Calculated properties

r2SCAN run on 211 MAX phase Zr2AlC finished: average DOS within approximately ±0.2 eV of the Fermi level = 0.304 states/eV per atom, Voigt–Reuss–Hill shear modulus = 98.77 GPa, VRH Young's modulus = 236.7 GPa, c11 = 275.4 GPa, c12 = 63.99 GPa, c13 = 65.04 GPa
HSE06 run on Co2TaSi2 (I4/mmm) (remark: doubtful: the average over energy may be far from the value at the Fermi level itself, and can even change the other way) finished: average DOS within approximately ±0.2 eV of the Fermi level = 0.306 states/eV per atom
r2SCAN run on TaNb3Co2Si4 (Cm) finished: average DOS within approximately ±0.2 eV of the Fermi level = 0.588 states/eV per atom
PBEsol run on Ta3W (Immm) finished: average DOS within approximately ±0.2 eV of the Fermi level = 0.935 states/eV per atom, average electron speed at the Fermi level = 5.117 10⁵ m/s, Voigt–Reuss–Hill shear modulus = 79.77 GPa, VRH Young's modulus = 214.6 GPa, Hill-averaged Poisson ratio = 0.345, polycrystalline longitudinal sound velocity = 4.374 km s⁻¹
WC run on ZnY2Pd3 (P4/mmm), ε_biax = +1% in the (001) plane (remark: doubtful: the k-mesh, or the interpolation on it, may be too coarse) finished: average DOS within approximately ±0.2 eV of the Fermi level = 0.504 states/eV per atom
SCAN run on MoSn2S4Se2 (P-3m1) finished: average DOS within approximately ±0.2 eV of the Fermi level = 0.256 states/eV per atom
PBEsol run on Mn3B4 (Immm) finished: average DOS within approximately ±0.2 eV of the Fermi level = 0.624 states/eV per atom, DOS spin polarization near E_F = 18.07 %, maximum spin magnetic moment on a single atom = 1.603 Bohr magnetons; vs experiment: ordered moment = 0.44 μB (orthorhombic, for Mn, 4.2 K, Mn II site)
r2SCAN run on CdO (cadmium(II) oxide) (Fm-3m), in the CaO lattice finished: average DOS within approximately ±0.2 eV of the Fermi level = 0.103 states/eV per atom, Voigt–Reuss–Hill shear modulus = 44.96 GPa, VRH Young's modulus = 119.3 GPa, c11 = 162.3 GPa, c12 = 90.80 GPa, c44 = 52.39 GPa
SCAN run on SnGe3 (P-4m2) finished: average DOS within approximately ±0.2 eV of the Fermi level = 0.044 states/eV per atom
TPSS run on B2 TiCo finished: average DOS within approximately ±0.2 eV of the Fermi level = 0.783 states/eV per atom, average electron speed at the Fermi level = 3.848 10⁵ m/s, DOS spin polarization near E_F = 63.92 %, maximum spin magnetic moment on a single atom = 0.991 Bohr magnetons
WC run on CdVO3 (I4/mcm) finished: average DOS within approximately ±0.2 eV of the Fermi level = 0.430 states/eV per atom, DOS spin polarization near E_F = 63.44 %, maximum spin magnetic moment on a single atom = 0.908 Bohr magnetons
PBEsol run on SrAuSn2 (Cmcm), +2% axial strain in the [100] direction finished: average DOS within approximately ±0.2 eV of the Fermi level = 0.344 states/eV per atom, E_strain = 1.160 meV per atom, uniaxial stress (tension positive) = 0.798 GPa
r2SCAN run on TiTa4Fe5 (P4/mmm), ε_biax = -2.4% in the (001) plane finished: average DOS within approximately ±0.2 eV of the Fermi level = 0.606 states/eV per atom, DOS spin polarization near E_F = 63.49 %, maximum spin magnetic moment on a single atom = 1.418 Bohr magnetons
r2SCAN run on RuCo6Ni2 (Immm) (remark: doubtful: two programs disagree under PBEsol) finished: average DOS within approximately ±0.2 eV of the Fermi level = 0.995 states/eV per atom, DOS spin polarization near E_F = -69.11 %, maximum spin magnetic moment on a single atom = 1.976 Bohr magnetons
r2SCAN run on In2ZnN (Cmcm), -1.5% uniaxial strain along [100] finished: average DOS within approximately ±0.2 eV of the Fermi level = 0.196 states/eV per atom, E_strain = 1.590 meV per atom, uniaxial stress (tension positive) = -1.982 GPa
MS1 run on Ti2Sn (P6_3/mmc) (remark: doubtful: the average over energy may be far from the value at the Fermi level itself, and can even change the other way) finished: average DOS within approximately ±0.2 eV of the Fermi level = 0.487 states/eV per atom
PBEsol run on Hf2Nb3Te4 (Cm), under +2.4% shear between [001] and [010] finished: average DOS within approximately ±0.2 eV of the Fermi level = 0.446 states/eV per atom, E_strain = 2.429 meV per atom, shear stress component = 1.456 GPa
HSE06 run on VNi7 (P-6m2), on the lattice of HfNi7 (remark: doubtful: the average over energy may be far from the value at the Fermi level itself, and can even change the other way) finished: average DOS within approximately ±0.2 eV of the Fermi level = 0.405 states/eV per atom
r2SCAN run on EuNi2In2 (C2/m) finished: average DOS within approximately ±0.2 eV of the Fermi level = 1.006 states/eV per atom, DOS spin polarization near E_F = 42.82 %, Voigt–Reuss–Hill shear modulus = 28.70 GPa, VRH Young's modulus = 75.89 GPa, maximum spin magnetic moment on a single atom = 6.802 Bohr magnetons, Hill-averaged Poisson ratio = 0.322
HSE06 run on CuS (R3m) finished: average DOS within approximately ±0.2 eV of the Fermi level = 0.586 states/eV per atom
HISS run on CoPd3 (P4/nmm) finished: average DOS within approximately ±0.2 eV of the Fermi level = 0.580 states/eV per atom, DOS spin polarization near E_F = -72.48 %
PBEsol run on Sr3MgO (Pm-3m) finished: average DOS within approximately ±0.2 eV of the Fermi level = 0.780 states/eV per atom
PBEsol run on Zr4NiSi4 (C2/m) finished: average DOS within approximately ±0.2 eV of the Fermi level = 0.548 states/eV per atom
LDA run on Ta2Al3Ti2 (R-3m) finished: average DOS within approximately ±0.2 eV of the Fermi level = 0.876 states/eV per atom
TASK run on Fe2Sn (P-3m1) finished: average DOS within approximately ±0.2 eV of the Fermi level = 0.768 states/eV per atom, DOS spin polarization near E_F = -69.98 %, maximum spin magnetic moment on a single atom = 2.979 Bohr magnetons
r2SCAN+rVV10 run on NiCu3Al3 (R3m) finished: average DOS within approximately ±0.2 eV of the Fermi level = 0.316 states/eV per atom
PBEsol run on ScZr2Au3Al3 (Amm2) finished: average DOS within approximately ±0.2 eV of the Fermi level = 0.412 states/eV per atom
rVV10 run on VHfCN (R3m) finished: average DOS within approximately ±0.2 eV of the Fermi level = 0.464 states/eV per atom, average electron speed at the Fermi level = 3.880 10⁵ m/s
r2SCAN run on TiSi2-type titanium digermanide, +2% axial strain in the [100] direction finished: average DOS within approximately ±0.2 eV of the Fermi level = 0.331 states/eV per atom, E_strain = 4.005 meV per atom, uniaxial stress (tension positive) = 4.086 GPa
r2SCAN-L run on LaZrPd6 (P4/mmm), +1.5% [100] uniaxial strain, lateral dimensions fixed finished: average DOS within approximately ±0.2 eV of the Fermi level = 0.197 states/eV per atom, E_strain = 2.335 meV per atom, uniaxial stress (tension positive) = 3.007 GPa
LDA run on Ba2IrPdO6 (Fm-3m), in the Ba2IrNiO6 lattice finished: average DOS within approximately ±0.2 eV of the Fermi level = 1.179 states/eV per atom
PBEsol run on Li3MgTl4 (P-4m2) finished: average DOS within approximately ±0.2 eV of the Fermi level = 0.439 states/eV per atom